Calculations on double perovskite Ba$_{2}$ScSbO$_{6}$ with DFT (r2SCAN) yield a volume of 14 Å³/atom.
With DFT-PBEsol, we obtain for Ca$_{4}$ZnIn in #123 a bulk modulus of 27 GPa.
Calculations on BaMgAg$_{2}$Al in #44 with DFT (r2SCAN) (remark: doubtful: it relaxed to a cell whose proportions differ from the given one's by over 8%) yield a density of states within about 0.2 eV of the Fermi level of 0.551 states/eV per atom.
Calculations on SrMg$_{2}$P$_{2}$ in #164 with DFT (LDA) yield a volume of 22 Å³/atom.
With hybrid DFT (HSE06), we obtain for PtNi$_{4}$ in #87 (under uniaxial strain of -4.5% in the [110] direction) a density of states within about 0.2 eV of the Fermi level of 0.262 states/eV per atom, a spin polarisation near the Fermi level of -17.80 %, a largest spin moment on one atom of 1.100 μB, an energy relative to the unstrained cell of 3.941 meV/atom and a uniaxial stress, positive in tension of -2.988 GPa.
Calculations on Zr3TiS8 in P1 with DFT-PBEsol yield a formation energy of -1.5 eV/atom.
With PET-OMat-S (machine-learned potential), we obtain for BaZn$_{4}$La in #216 a formation energy of -0.2 eV/atom.
In experiments on unstrained Si (Fd-3m), the smallest direct gap is 3.4 eV (298 K, at Γ). Calculations on hexagonal diamond Si in #194 ([1-100]–[0001] shear strain: +1.5%) with r2SCANh yield a calculated smallest direct gap of 1.825 eV, an energy relative to the unstrained cell of 0.777 meV/atom and a shear stress of 0.826 GPa.
Calculations on Sb4S5 in P21 with rVV10 yield a formation energy of -0.2 eV/atom.
Calculations on Ta$_{8}$AlGaGe$_{2}$ in #89 with r2SCAN+SOC yield a density of states within about 0.4 eV of the Fermi level of 0.522 states/eV per atom.
Calculations on ScAl$_{3}$N$_{4}$ in #38 (under uniaxial strain of -1.6% in the [010] direction) with hybrid DFT (HSE06) yield a calculated smallest direct gap of 4.392 eV.
Calculations on GaAl$_{3}$P$_{3}$N in #25 with DFT-PBEsol yield a longitudinal speed of sound in a polycrystal of 7.503 km/s, a transverse speed of sound in a polycrystal of 4.180 km/s and an elastic Debye temperature of 536.2 K.
With SOGGA, we obtain for LaScNi$_{2}$Ga$_{2}$ in #164 a density of states within about 0.2 eV of the Fermi level of 0.775 states/eV per atom.
With DFT-PBEsol, we obtain for MgAl2O4 spinel in Fd-3m (+2.4% uniaxial strain along [111], other dimensions held) an energy relative to the unstrained cell of 6.323 meV/atom and a uniaxial stress, positive in tension of 8.758 GPa.
With DFT-PBEsol, we obtain for Cs$_{2}$AuI in #123 (remark: without LO-TO splitting) a highest zone-center phonon of 72 cm-1.
Calculations on CaAg$_{2}$As$_{2}$ in #164 with DFT (r2SCAN) yield a formation energy of -0.4 eV/atom.